First-principles data

Calculations on an O atom (neighbours Ga at 1.81 Å (which has 4 O), Zn at 1.89 Å (3 O), Zn at 1.97 Å (4 O); 2.97 Å from the defect) at an O vacancy holding one H (charge +1; as H on metal; the missing O was bonded to 2 Ga and 2 Zn; nearest metals Zn at 1.6 Å, Zn at 2.2 Å, Ga at 2.3 Å, Ga at 2.6 Å and Ga at 3.5 Å) in a-InGaZnO4 cooled at a rate of 3 × 10¹² K/s with HSE06 on r2SCAN geometries (remark: such values missed their lab check; a learned potential made the glass) yield a quadrupole coupling C_Q of ¹⁷O of 5.04 MHz and a field-gradient asymmetry η of 0.31.

With LAK on r2SCAN geometries, we obtain for an O atom (bonded to 1 In, 1 Ga and 1 Zn; 2.29 Å from the defect) at interstitial H (charge +1; as a hydroxyl; nearest metals In at 2.6 Å, In at 2.8 Å, In at 2.9 Å, In at 3.0 Å and Ga at 3.1 Å) in amorphous In-Ga-Zn oxide (In:Ga:Zn = 2:2:1) (remark: such values missed their lab check; a learned potential made the glass) a quadrupole coupling C_Q of ¹⁷O of 4.91 MHz.

Calculations on an O atom (bonded to 3 In and 1 Zn; 2.90 Å from the defect) at an O vacancy (charge 0; the missing O was bonded to 2 In and 2 Zn; nearest metals In at 1.8 Å, Zn at 2.0 Å, Zn at 2.1 Å, In at 2.4 Å and Zn at 3.2 Å) in amorphous In-Ga-Zn oxide (In:Ga:Zn = 3:1:1) with HSE06 on r2SCAN geometries (remark: such values missed their lab check; a learned potential made the glass) yield a quadrupole coupling C_Q of ¹⁷O of 2.14 MHz.

Calculations on an O atom (bonded to 1 Ga and 2 Zn; 3.53 Å from the defect) at an O vacancy (charge 0; the missing O was bonded to 2 Ga and 2 Zn; nearest metals Ga at 1.6 Å, Ga at 1.7 Å, Zn at 2.6 Å, Zn at 2.8 Å and Zn at 3.3 Å) in a-Ga-Zn-O (cation ratio Ga:Zn = 1:2) with LAK on r2SCAN geometries (remark: such values missed their lab check; a learned potential made the glass; includes a lasting rearrangement of the glass) yield a quadrupole coupling C_Q of ¹⁷O of 3.63 MHz.